Computed values

compound  method  remark  formation energy [eV]
4-fold coordinated vacancy with a neighboring La atom in HfO2 at a relative chemical potential Δμ(O) of −4.1 eV  HSE  Fermi level 2 eV below the conduction edge  3.48